Within TASK, interstitial Ga near the interface in model 2 of a-SiO2 on a-InGaZnO4 (2.3 Å into the amorphous SiO2 from interface 2, bonded to 5 O at charge +3, bonded to 1 O at charge +1) (remark: one site in one model; not converged with the cell's size; an unsure charge correction; its depth differs with its charge; the same calculation in HSE06 missed its lab check) is found to have a transition level above valence band of amorphous InGaZnO4 (+3/+1) of 2.06 eV.